Calculated properties

r2SCAN+U gives K₂MnNb₆Cl₁₈ [No. 148] an energy above hull of 0.0 meV/atom and a density of 3.54 g/cm³.
DFT (r2SCAN) predicts that Sr₃Al₂Si₂ [No. 71] has a unscreened plasma energy of free electrons of 2.33 eV, a least unscreened plasma energy over polarisations of 0.74 eV, a lowest plasmon of 0.72 eV, an interband onset of 0.69 eV, a width of clear window above plasmon of 0.00 eV and a sunlight absorbed by an opaque piece of 60 %.
DFT (r2SCAN) predicts that Na₃CrZr₂S₆ [No. 12] has a mean Bader charge (Na) of 0.86 e, a mean Bader charge (Cr) of 1.27 e, a mean Bader charge (Zr) of 2.09 e and a mean Bader charge (S) of -1.34 e.
r2SCAN+rVV10 predicts that RbSnGeCl₅ [No. 15] has an energy above hull of 95 meV/atom, a cohesive energy of 3.21 eV/atom, a density of 3.00 g/cm³ and a formation energy with spin-orbit coupling of -1.341 eV/atom.